Simulation summary

ordered InP0.25As0.75 in No. 12
functional: BEEF-vdW
volume: 23.7 Å^3/atom